Simulation summary

We ran r2SCAN+rVV10 on YInSeS in R3m (remark: without LO-TO splitting) and found that its highest optical phonon frequency at Γ is 245 1/cm.

We ran r2SCAN+rVV10 on rhombohedral rubidium lutetium selenide (RbLuSe₂) in R3̄m (T = 300 K) and found that its phonon frequency at which cumulative κ_lat reaches 50% of the total is 51 1/cm and its phonon frequency at which cumulative κ_lat reaches 90% of the total is 103 1/cm.

We ran r²SCAN on hexagonal GeN₃Ti₄ in P6₃/mmc (remark: without LO-TO splitting) and found that its highest optical phonon frequency at Γ is 576 1/cm.

We ran r²SCAN on monoclinic CO₈Rb₃V in Cm (remark: signs depend on the cell's orientation) and found that its d31 is 1.6 pC/N, its d32 is -4.1 pC/N, its d33 is 3.5 pC/N and its d35 is 3.8 pC/N.